Simulation summary

Q: What does DFT-r2SCAN give for Zn at the coherent interface of Ir(111) with Ru(0001) (one solute atom per 0.77 nm², matched at 1:1 surface cells, rotated by 0°, Ru strained by 0.5% and 0.5%) (remark: not checked against measurements; an idealized interface, with no sites tried inside the Ru; the conductor would break within itself first)?
A: The surface segregation energy of the solute at the Ru fracture surface relative to a substitutional site in bulk Ir (negative = favorable) is -0.17 eV.

Q: What does DFT-r2SCAN give for interfacial Al at coincident Ir(111)/Ti(0001) (areal solute density 1/1.02 nm⁻², commensurate 16:13 surface cells, θ = 13.9°, ε(Ti) = 2.7%, 2.7%) (remark: not checked against measurements; an idealized interface, with no sites tried inside the Ti; the interface's composition is only metastable; a lower structure may exist; the conductor would break within itself first)?
A: The free-surface segregation energy of a solute from a substitutional site in bulk Ir to the Ir fracture surface (negative if bound) is -0.52 eV.